Simulation summary

* cubic diamond (C), +2.4% (001) biaxial strain: SCC-DFTB (tight binding) E_strain 24.77 meV per atom, average in-plane stress (tensile positive) 28.12 GPa
* As₃Ga₂In₄Sb₃ (C2, No. 5), under uniaxial strain of +2.4% in the [001] direction, other dimensions fixed: r2SCAN meta-GGA E_strain 3.705 meV per atom, applied uniaxial stress (σ > 0 for tension) 1.742 GPa
* GaIn₅SSe₅ (P3m1, No. 156), uniaxial strain ε = +3% along [11̄00]: PBE+D3(BJ) E_strain 4.331 meV per atom, applied uniaxial stress (σ > 0 for tension) 1.657 GPa
* MnSnTa₂O₈ (manganese tin tantalum oxide) (C2/m, No. 12), +2.4% (100) biaxial strain: PET-OMat-S (machine-learned potential) E_strain 6.426 meV per atom, average in-plane stress (tensile positive) 2.758 GPa
* Co₄NiSi₁₀ (cobalt nickel silicide) (R3̄m, No. 166), +2.4% (101̄0) biaxial strain: PET-OMAD-S (machine-learned potential) E_strain 12.96 meV per atom, average in-plane stress (tensile positive) 6.498 GPa
* wurtzite InAs (P63mc), -4.5% biaxial strain in the (0001) plane: GGA-PBE E_strain 43.28 meV per atom, average in-plane stress (tensile positive) -5.521 GPa
* Ge2Sb2Se2Te3 (Cm), +0.75% biaxial strain in the (100) plane: GGA-PBEsol E_strain 0.949 meV per atom, average in-plane stress (tensile positive) 0.814 GPa
* AgCuBr₂ (silver copper bromide) (R3m, No. 160), under uniaxial strain of +2.25% in the [0001] direction, other dimensions fixed: PET-OMAD-S (machine-learned potential) E_strain 2.892 meV per atom, applied uniaxial stress (σ > 0 for tension) 1.637 GPa
* ordered Cd₀.₂₅Zn₀.₇₅O (P3m1, No. 156), +1.5% (0001) biaxial strain: LAK (remark: doubtful: it includes the strain energy of another functional's geometry) E_strain -5.113 meV per atom
* Nb2AsP (Imm2), +4.5% shear strain between [010] and [100]: PET-OMat-S (machine-learned potential) E_strain 17.66 meV per atom, shearing stress (τ) 7.286 GPa
* InGa2Al3P6 (Pm), +1.5% biaxial strain in the (010) plane, other dimensions held: PET-OMat-S (machine-learned potential) E_strain 5.454 meV per atom, average in-plane stress (tensile positive) 2.607 GPa
* ordered W₀.₈₇₅Mo₀.₁₂₅ (C2/m, No. 12), +1.2% (001) biaxial strain: EAM (force field) E_strain 7.633 meV per atom, average in-plane stress (tensile positive) 6.342 GPa
* C₂HfN₆Nb₇ (Pmm2, No. 25), -3.6% biaxial strain in (100), no Poisson relaxation: PET-OMat-S (machine-learned potential) E_strain 73.09 meV per atom, average in-plane stress (tensile positive) -31.94 GPa
* MoGe (molybdenum germanide) (P2₁3, No. 198), +1% (001) biaxial strain: MACE-MPA-0 (machine-learned potential) E_strain 1.865 meV per atom, average in-plane stress (tensile positive) 1.898 GPa
* PbIn₂O₄ (lead indium oxide) (Ama2, No. 40), sheared by +1.5% between the [001] and [010] axes: GGA-PBEsol E_strain 0.141 meV per atom, shearing stress (τ) 0.166 GPa
* Ta₃Nb₂VN₆ (tantalum niobium vanadium nitride) (P6̄, No. 174), uniaxial strain ε = -0.5% along [0001]: PET-OMAD-S (machine-learned potential) E_strain 0.490 meV per atom, applied uniaxial stress (σ > 0 for tension) -2.809 GPa
* alpha-LiAlO2 (R-3m), -1.2% biaxial strain in the (0001) plane: SevenNet-l3i5 (machine-learned potential) E_strain 3.481 meV per atom, average in-plane stress (tensile positive) -5.751 GPa
* S₃Sb₂ (C2/m, No. 12), -3% (001) biaxial strain: vdW-DF-C09 E_strain 11.22 meV per atom, average in-plane stress (tensile positive) -2.667 GPa
* Ruddlesden-Popper Sr2TiO4 (I4/mmm), +1% uniaxial strain along [100]: rigid-ion Morse (force field) E_strain 0.591 meV per atom, applied uniaxial stress (σ > 0 for tension) 1.350 GPa
* CoPtPdNi (Pm), -1% biaxial strain in the (001) plane: PET-OMat-S (machine-learned potential) E_strain 2.044 meV per atom, average in-plane stress (tensile positive) -2.515 GPa
* Al₄As₄In₃P₃ (R3m, No. 160), under uniaxial strain of +1.6% in the [0001] direction, other dimensions fixed: GGA-PBEsol E_strain 2.519 meV per atom, applied uniaxial stress (σ > 0 for tension) 2.094 GPa
* YScTa₂O₈ (yttrium scandium tantalum oxide) (P2, No. 3), +0.8% (001) biaxial strain: SevenNet-l3i5 (machine-learned potential) E_strain 1.225 meV per atom, average in-plane stress (tensile positive) 1.926 GPa
* ordered Sb₂Te₀.₇₅Se₂.₂₅ (Pm, No. 6), under uniaxial strain of +1% in the [010] direction, other dimensions fixed: PET-OMat-S+D3(BJ) (machine-learned potential) E_strain 0.564 meV per atom, applied uniaxial stress (σ > 0 for tension) 0.622 GPa
* ordered W₀.₅Mo₀.₅N (P3m1, No. 156), -3% (101̄0) biaxial strain: PET-OMAD-S (machine-learned potential) E_strain 20.16 meV per atom, average in-plane stress (tensile positive) -7.748 GPa
* hcp Au (P6₃/mmc, No. 194), -0.8% (112̄0) biaxial strain: PET-OMat-S (machine-learned potential) E_strain 0.304 meV per atom, average in-plane stress (tensile positive) -0.352 GPa
* Mg₂SeTe₃Zn₂ (Pm, No. 6), +3% biaxial strain in (001), no Poisson relaxation: MACE-MPA-0 (machine-learned potential) E_strain 15.27 meV per atom, average in-plane stress (tensile positive) 2.494 GPa
* zinc-blende ClCu (F4̄3m, No. 216), +1.5% (110) biaxial strain: PBE+D3(BJ) E_strain 1.128 meV per atom, average in-plane stress (tensile positive) 0.719 GPa
* Ti₄Mo₄C₅ (titanium molybdenum carbide) (Cm, No. 8), +1% (010) biaxial strain: PET-OMAD-S (machine-learned potential) E_strain 3.060 meV per atom, average in-plane stress (tensile positive) 4.142 GPa
* TaW₆ intermetallic (C2/m, No. 12), -1.2% (001) biaxial strain: r2SCAN meta-GGA E_strain 8.012 meV per atom, average in-plane stress (tensile positive) -6.807 GPa
* AgCuGa₂Se₄ (silver copper gallium selenide) (I4̄, No. 82), uniaxial strain ε = -0.75% along [110]: MACE-MPA-0 (machine-learned potential) E_strain 0.233 meV per atom, applied uniaxial stress (σ > 0 for tension) -0.413 GPa
* AlAsIn₂Sb₂ (Pm, No. 6), +1% biaxial strain in (010), no Poisson relaxation: GGA-PBE E_strain 2.046 meV per atom, average in-plane stress (tensile positive) 1.020 GPa
* ZnTe (zinc telluride) (P6₃mc, No. 186), -2% (0001) biaxial strain: GGA-PBEsol E_strain 7.859 meV per atom, average in-plane stress (tensile positive) -2.245 GPa